| Crystal | Symmetry | Functional | Remark | Result |
|---|---|---|---|---|
| Rb2C2 | Pnma | r2SCAN | - | second-order elastic constant C$_{44}$ 10.0 GPa; second-order elastic constant C$_{55}$ 8.8 GPa; second-order elastic constant C$_{66}$ 7.0 GPa |
| ZnCuIrMg | F-43m | r2SCAN | elastically unstable | second-order elastic constant C$_{11}$ 137 GPa; second-order elastic constant C$_{12}$ 148 GPa; second-order elastic constant C$_{44}$ 93.5 GPa |